Simulation summary

Within HSE, Li2SnPb3Cl10 (P1) (remark: doubtful: it includes the strain energy of another functional's geometry) is found to have a mixing enthalpy with respect to P1 LiSn2Cl5 and P1 LiPb2Cl5 of 0.347 meV atom⁻¹.